Computed values

According to optB86b-vdW+U, ScTiBiAlO6 (R3) (remark: doubtful: it includes the strain energy of another functional's geometry) has an energy of mixing ΔE_mix (reference states: Sc2BiAlO6 and Ti2BiAlO6, both in space group R3) of 24.90 meV per atom.